DFT results

gas-phase dissociation c-C4H2F6⁺ (rearranged) → C4H2F5 (SMILES F[C]1CC(F)(F)C1(F)F) + F⁺, parent molecule: 1,1,2,2,3,3-hexafluorocyclobutane; ωB97M-V//ωB97X-D3(BJ) (remark: not checked against measurements); dissociation energy at 0 K: 11.79 eV
gas-phase dissociation SH(NMe2)⁻ (in loosely held pieces) → SH⁻ + NMe2; ωB97M-V//ωB97X-D3(BJ) (remark: not checked against measurements); dissociation energy at 0 K: 0.39 eV